DFT results

A (100)-oriented surface of CaTi2WO8 (calcium titanium tungsten oxide) (No. 12) (7.0 Å film) was studied in HSE06 hybrid DFT, where its electron affinity χ equals 3.95 eV.